Calculated properties

| Crystal | Symmetry | System | Functional | Remark | Result |
|---|---|---|---|---|---|
| Mg3Lu | Pm-3m | (1 1 1) surface plane, 13.0 Å film | PBE | doubtful | density of states within about 0.2 eV of the Fermi level 0.916 states/eV per atom |
| theta-Al2O3 | - | (1 0 0) surface plane, 11.6 Å film | PBE | - | ionization potential 6.93 eV |
| purple plague (AuAl2) | Fm-3m | (110) surface, 4.3 Å film | PBE | - | mean distance to the nearest neighbour 2.603 Å; distance between the film's outermost nuclei 2.146 Å; shortest distance between two atoms 2.603 Å |
| Hf2Ti5N7 | P-1 | neutral missing Hf atom, 28-atom cell, from the pure elements | r2SCAN | - | defect formation energy 2.91 eV |